methylated amorphous SiO2 (a model of SiOCH), with 2.8 Si-CH3 and 1.4 OH per nm², bis(2,4-dimethylpentadienyl)ruthenium adsorbed, 1.45 nm² cell
functional: rev-vdW-DF2//r2SCAN+rVV10
remark: not checked against measurements; one patch of a glass that a learned potential made; the slab may have a lower form
molecular adsorption energy (negative if bound): -0.78 eV

β-Si3N4(0001) slab with surface densities of 6.0 nm⁻² for Cl and 6.0 nm⁻² for NH, aniline adsorbed, lateral cell area: 1.50 nm²
functional: ωB97M-V//r2SCAN+rVV10
remark: not checked against measurements
molecular adsorption energy (negative if bound): -0.46 eV

bare tungsten(110), MoO2Cl2 adsorbed on a full inhibitor layer of pyridine (bound by pyridine → C5H4N* + ½ H2; 4.7 per nm²), lateral cell area: 1.48 nm²
functional: rev-vdW-DF2//r2SCAN+rVV10
remark: not checked against measurements; it binds more strongly between the inhibitors; the adsorbed precursor is ionized, so this holds only at about one per cell
molecular adsorption energy (negative if bound): -0.83 eV

amorphous HfO2 with 6.7 OH/nm², dichlorobis(cyclopentadienyl)hafnium adsorbed on a full inhibitor layer of acetylacetone (enol) (bound by Hacac + OH* → C5H7O2* + H2O; 3.3 per nm²), less one molecule per cell,, lateral cell area: 1.19 nm²
functional: rev-vdW-DF2//r2SCAN+rVV10
remark: not checked against measurements; one patch of a glass that a learned potential made
molecular adsorption energy (negative if bound): -0.59 eV

bare TiN(100), tricarbonyl(trimethylenemethane)ruthenium adsorbed on a full inhibitor layer of acetylacetone (enol) (bound by Hacac → C5H7O2* + ½ H2; 3.4 per nm²), less one molecule per cell,, 1.78 nm² cell
functional: r2SCAN+rVV10
remark: not checked against measurements; its electronic state is in doubt
molecular adsorption energy (negative if bound): -0.39 eV

bare ruthenium(0001), HfCl4 adsorbed on a full inhibitor layer of diethyl disulfide (bound by Et2S2 → 2 C2H5S*; 2.5 per nm²), less one molecule per cell,, lateral cell area: 1.57 nm²
functional: rev-vdW-DF2//r2SCAN+rVV10
remark: not checked against measurements
molecular adsorption energy (negative if bound): -2.64 eV

amorphous Al2O3 with 7.2 OH/nm², HfCl4 adsorbed on a full inhibitor layer of (dimethylamino)trimethylsilane (bound by SiMe3(NMe2) + H* → SiC3H9* + C2H7N; 2.7 per nm²), less one molecule per cell,, lateral cell area: 1.11 nm²
functional: r2SCAN+rVV10
remark: not checked against measurements; one patch of a glass that a learned potential made; the slab has a lower form
molecular adsorption energy (negative if bound): -1.83 eV